Simulation summary

When NbNi3 in Pmmn (-2% uniaxial strain along [100]) is calculated with GGA-PBEsol, the DOS near E$_F$ (about ±0.2 eV) is 0.644 states/eV per atom, the strain energy is 4.776 meV per atom and the tension-positive uniaxial stress is -6.325 GPa.
When Y3ScO6 in R-3 (at 16 GPa) is calculated with GGA-PBEsol, the calculated E$_g$ is 4.96 eV.
We ran HSE on tetragonal Ba1 Li2 O4 Si1 in I$\bar{4}$2m, tetragonal (+1% biaxial strain in the (100) plane) and found that its calculated E$_g$ is 6.34 eV.
When trigonal Al3 As1 In1 P3 in P3m1, trigonal (on the lattice of GaAl3P3As) is calculated with r²SCAN, the arithmetic mean of the Voigt and Reuss shear moduli is 43.22 GPa, the Young's modulus (Voigt–Reuss–Hill average) is 113.7 GPa, the elastic stiffness c11 is 166.1 GPa, the elastic stiffness c12 is 78.01 GPa and the elastic stiffness c13 is 60.34 GPa.
When Pd4In3 in I4/mmm is calculated with GGA-PBEsol, the cell volume per atom is 17.3 A^3/atom.
When triclinic C$_{14}$N$_2$H$_6$SeS in P1, triclinic (at 1.5 GPa) is calculated with rVV10, the cell volume per atom is 10.4 A^3/atom.
When monoclinic Na2 S4 Sb1 Sc1 in P2/m, monoclinic is calculated with GGA-PBEsol, the ρ is 3.362 g/cc, the nearest-neighbor distance averaged over all atoms is 2.682 Å, the a is 6.712 Å, the b lattice parameter is 3.822 Å, the cell parameter along the c axis is 6.917 Å and the angle between the a and c axes of the conventional cell is 108.4 deg.
We ran vdW-DF2 on orthorhombic Co1 Pb2 in Fddd, orthorhombic (on the lattice of CoIn2) and found that its DOS near E$_F$ (about ±0.4 eV) is 0.693 states/eV per atom.
We ran CAM-B3LYP+SOC on monoclinic C$_{12}$H$_{16}$CdN$_2$S$_8$ in C2/m, monoclinic and found that its calculated E$_g$ is 5.24 eV.
When Fe3B in Pnma (+1% uniaxial strain along [001]) is calculated with HSE (remark: doubtful), the cell volume per atom is 10.4 A^3/atom.
When cubic Au1 Mg1 Sb1 in F$\bar{4}$3m, cubic (+2% biaxial strain in the (001) plane) is calculated with r²SCAN (remark: without LO-TO splitting), the highest-frequency Γ mode without LO–TO splitting is 204 cm-1.
When orthorhombic O5 Pb2 Pd3 in Cmmm, orthorhombic (at 15 GPa) is calculated with r²SCAN, the a is 4.024 Å, the ρ is 10.42 g/cc and the nearest-neighbor distance averaged over all atoms is 2.114 Å.
We ran r²SCAN on orthorhombic Ca1 Se2 Y1 in Imma, orthorhombic and found that its formation energy from the elements is -2.16 eV per atom.
We ran HSE on trigonal Se4 Sn3 Te2 Zn3 in P3m1, trigonal (remark: doubtful: so small a gap may close between the k-points) and found that its calculated E$_g$ is 0.02 eV.
When La8P4Se2S in C2/m is calculated with rev-vdW-DF2, the DOS near E$_F$ (about ±0.4 eV) is 0.527 states/eV per atom.
When tetragonal ordered Hf$_{0.5}$Zr$_{0.5}$Si in P4/mmm, tetragonal (+2% uniaxial strain along [100]) is calculated with DFT-LDA, the calculated E$_g$ is 0.00 eV.
We ran WC on tetragonal Au1 Fe1 Y2 in P4/mmm, tetragonal (remark: doubtful) and found that its magnetic moment is 0.28 μ_B/atom.
When rhombohedral As1 Ga4 In3 P6 in R3m, rhombohedral (+2% biaxial strain in the (0001) plane) is calculated with GGA-PBEsol, the directionally averaged hole effective mass (harmonic mean) is 0.330 m_e, the strain energy is 8.239 meV per atom and the mean in-plane stress σ$_∥$ (positive = tensile) is 2.905 GPa.
We ran GGA-PBEsol on tetragonal Ba3 Bi2 S7 in I4/mmm, tetragonal and found that its formation energy from the elements is -1.08 eV per atom.
When tetragonal Au1 Pd1 Sb4 in P4/mmm, tetragonal is calculated with HSEsol, the calculated E$_g$ is 0.00 eV.
We ran PBEsol+DMFT on trigonal Mo1 S2 Se2 Te2 W2 in P3m1, trigonal (-3% biaxial strain in the (0001) plane) and found that its largest long-lived d-shell local moment in the paramagnetic state is 0.000 μ_B, its maximum instantaneous local moment of a d shell is 1.755 μ_B and its quasiparticle mass enhancement is 1.013.
We ran HSE on hexagonal Co5 Ru1 in P$\bar{6}$2m, hexagonal and found that its magnetic moment is 1.80 μ_B/atom.
When a sheet of In1 Te1 is calculated with r2SCAN+D3(BJ), the valence band maximum below the vacuum level is 5.66 eV.
We ran r2SCAN+D3(BJ)-ATM on C8H10S4 in P21 and found that its cell volume per atom is 11.5 A^3/atom.
We ran PET-OMat-S (machine-learned potential) on cubic Pb2 Rh1 in Fm$\bar{3}$m, cubic and found that its polycrystalline longitudinal elastic wave velocity v$_l$ is 2.643 km s⁻¹, its shear sound speed (polycrystalline) is 0.616 km s⁻¹ and its θ$_D$ from elastic constants is 71.63 K.
We ran r²SCAN on cubic Br6 Na1 V1 in F$\bar{4}$3m, cubic (remark: doubtful) and found that its electron band mass is 1.15 m_e.
We ran HSE06+D3(BJ) on monoclinic C2 F2 O4 Xe1 in C2/m, monoclinic and found that its calculated minimum direct band gap is 4.923 eV.
When MgLa3S in Pmmm is calculated with r²SCAN, the DOS near E$_F$ (about ±0.2 eV) is 0.891 states/eV per atom, the arithmetic mean of the Voigt and Reuss shear moduli is 15.24 GPa, the Young's modulus (Voigt–Reuss–Hill average) is 39.34 GPa and the polycrystalline longitudinal elastic wave velocity v$_l$ is 3.305 km s⁻¹.
When LaYTa2O8 in P2 is calculated with SCAN+rVV10, the strong-absorption edge at α = 10 × 10⁴ cm⁻¹ is 4.986 eV, the 589 nm reflectivity is 13.91 %, the n at 589 nm is 2.190, the extinction coefficient at 589 nm is 0.000, the n at 193 nm is 2.495 and the extinction coefficient at 193 nm is 1.038.
When orthorhombic Al1 Au4 Ga1 La2 Zn2 in C222, orthorhombic is calculated with r²SCAN, the cell volume per atom is 21.0 A^3/atom.
When cubic Co1 Mg1 V2 in F$\bar{4}$3m, cubic is calculated with GGA-PBEsol, the formation energy from the elements is 0.26 eV per atom.
When Cu2UF6 in P321 is calculated with GGA-PBEsol, the ρ is 7.222 g/cc, the nearest-neighbor distance averaged over all atoms is 2.213 Å, the a is 5.844 Å, the cell parameter along the c axis is 3.724 Å and the average distance from the Cu site to its 6 nearest neighbors is 2.230 Å.